With HSE06 hybrid DFT, we obtain for Bi₂O₂Te (space group I4/mmm) (+3% [001] uniaxial strain) a near-Fermi-level density of states (DOS, window half-width ≈ 0.2 eV) of 0.035 states/eV per atom, a strain energy Es of 4.996 meV/atom and a uniaxial stress (+ tensile, − compressive) of 2.600 GPa.